Formula & Space group & System & observed & Functional & Remark & Result \\
\hline
tetragonal Ru2NiAl2 & I4mm & (110) face, 8.3 Å film & - & PBEsol & - & WF 4.92 eV \\
Nb3W2Mo4 & P-3m1 & - & - & PBEsol & - & average DOS within approximately ±0.4 eV of the Fermi level 0.524 states/eV per atom \\
orthorhombic MoRh2 & Pnma & - & - & r2SCAN & - & heat of formation -0.26 eV/atom \\
orthorhombic TaMoRuRh5 & Amm2 & - & - & HSE06 & - & heat of formation -0.50 eV/atom \\
hexagonal BaHfAs2 & P63/mmc & (11-20) face, 4.0 Å film & - & HSE06 & - & calculated bandgap energy 1.57 eV \\
monoclinic yttrium(III) oxide & C2/m & arsenic atom occupying an oxygen lattice site (site 5 of 5), 1 in 18 & undoped Y2O3 (Ia-3): band gap = 5.6 eV (approximate value) & r2SCAN+D3(BJ) & - & calculated max. energy gap near EF 2.128 eV; calculated highest occupied to lowest unoccupied eigenvalue gap 0.869 eV \\
Pt4S2Se3Te3 & Pm & neutral Se vacancy (site 1 of 3), 24-atom cell, from the pure elements & - & rev-vdW-DF2 & doubtful: it includes the strain energy of another functional's geometry & energy of formation 1.70 eV \\
cubic NbRu2Al & Fm-3m & zinc atom occupying a ruthenium lattice site, 1 in 16 & - & HSE06 & - & substitutional energy 2.43 eV \\
triclinic VHf2NbC4 & P-1 & chlorine atom occupying a carbon lattice site (next to 3 Hf, 1 Nb and 2 V), 1 in 16 & - & HSE06 & - & average DOS within approximately ±0.4 eV of the Fermi level 0.194 states/eV per atom \\
Ti5Ru6Sb & Immm & - & - & SevenNet-l3i5 (machine-learned potential) & - & heat of formation -0.70 eV/atom \\
tetragonal Y2InSn2 & P4/mbm & neutral tin monovacancy, 30-atom cell & - & optB86b-vdW & - & average DOS within approximately ±0.4 eV of the Fermi level 0.523 states/eV per atom \\
cubic SnSSe & F-43m & (110) face, 9.4 Å film & - & HSE06 & - & EA 4.78 eV \\